First-principles data

an individual Ti adatom at the Pt(111) B-step with triangular microfacets was studied in transition-state theory on RPBE with PBEsol's prefactor (remark: the same calculation in r2SCAN+rVV10 missed its lab check on barriers; the adatom is metastable, as it's lower once it enters or rearranges the surface), where its rate per path of hopping on the terrace (25 °C) equals 1.1e+09 s⁻¹, its rate per path of hopping on the terrace (100 °C) equals 5.6e+09 s⁻¹, its rate per path of hopping on the terrace (250 °C) equals 3.7e+10 s⁻¹ and its rate per path of hopping on the terrace (400 °C) equals 1e+11 s⁻¹.

a single Pd adatom at a B step (with a triangular microfacet) of Zn(0001) was studied in transition-state theory on PBEsol with r2SCAN+rVV10's prefactor (remark: the same calculation in r2SCAN+rVV10 missed its lab check on barriers; the adatom is metastable, as it's lower once it enters or rearranges the surface; the prefactor is assumed, and may be tenfold off), where its rate per path of hopping on the terrace (25 °C) equals 3.9e+08 s⁻¹, its rate per path of hopping on the terrace (100 °C) equals 2.1e+09 s⁻¹, its rate per path of hopping on the terrace (250 °C) equals 1.4e+10 s⁻¹ and its rate per path of hopping on the terrace (400 °C) equals 4.2e+10 s⁻¹.